G₀W₀@r²SCAN + r²SCAN relaxation energies predicts that substitutional C on the O site in ferroelectric orthorhombic HfO₂ (substitutional site 4a, first coordination shell 4 × Hf and 3 × O, average site-to-neighbour distance 2.33 Å) (remark: an unsure finite-size correction; the host's gap may be too narrow; not converged with the cell's size; not checked against measurements) has a transition level above valence band (+6/+4) of 2.21 eV.